Computed values

TaNb3N4O4 (Cm, no. 8) was studied in DFT (PBEsol), where its electron effective mass equals 0.86 m0.

Within r²SCAN+D3(BJ), PdNb2S6 (C2/m, no. 12) is found to have a V/N of 19.2 Å³/atom.